First-principles data

At the r2SCAN+rVV10 level, a C atom (in C10H23MoN3; bonded to 2 H and N) of the adsorbed product of the step O-Mo(NtBu)2(NMe2)* + O → O-Mo(NtBu)2(NMeCH2)* + OH (earlier: Mo(NtBu)2(NMe2)2 binds at O-H and loses NMe2 as HNMe2) on α-cristobalite SiO₂(101) surface with 4.9 single silanol groups per nm² (adsorbed at an areal density of 0.61/nm²) (remark: the product may have lower forms) shows a shortest bond length C-H of 1.08 Å, a longest bond length C-H of 1.09 Å, a bond length C-N of 1.29 Å and a height above the adsorbate-free surface's top heavy atom of 1.4 Å. According to rev-vdW-DF2, the Ir(211)-mediated conversion of Ir(cyclo[C(CH₂)CHCHCHCH])(1,3-CHD)* to Ir(1,3-CHD)* and cyclo[C(CH₂)CHCHCHCH]* (chd: 1,3-cyclohexadiene) (remark: this method puts whole depositions too far uphill; a pose with a barely broken bond is lower) has a reaction energy (each species adsorbed separately) of -0.75 eV. According to ωB97M-V//PBE0-D3(BJ), the gas-phase reaction RhBr3 → RhBr2 + Br (remark: not checked against measurements; unsure, as CCSD(T) disagrees; a ground state's spin is unsure) has a bond dissociation enthalpy at 298 K of 154.8 kJ/mol, a Gibbs energy of reaction at 298 K and 1 bar of 118 kJ/mol, a Gibbs energy of reaction at 500 K and 1 bar of 92 kJ/mol and a Gibbs energy of reaction at 700 K and 1 bar of 66 kJ/mol. According to r²SCAN, an O atom (bonded to 2 In, 1 Ga and 1 Zn; 3.19 Å from the defect) at interstitial H (charge +1; as a hydroxyl; nearest metals Ga at 2.3 Å, Ga at 2.4 Å, In at 2.6 Å, Ga at 3.0 Å and Ga at 3.0 Å) in amorphous InGaZnO₄ quenched at 3 K/ps (remark: such values missed their lab check; a learned potential made the glass) has a quadrupole coupling C_Q of ¹⁷O of 2.97 MHz and a field-gradient asymmetry η of 0.73.